Simulation summary

gaseous Y(NHtBu)3 was studied in PBE0-D3(BJ), where its Y-N distance (centre to ligand) equals 2.157 Å, its intrinsic atomic orbital charge on the central Y equals 1.25 e and its Bader charge on the central Y equals 2.10 e.

gaseous Y(iPr-fmd) (name: (N,N'-diisopropylformamidinato)yttrium) was studied in ωB97X-D3(BJ), where its Y-N distance (center to ligand) equals 2.276 Å and its N-Y-N angle equals 60 degrees.

gaseous Y(NH2)2⁻ (singlet, anion of: diamidoyttrium) was studied in ωB97X-D3(BJ), where its Y-N distance (center to ligand) equals 2.166 Å and its N-Y-N angle equals 117 degrees.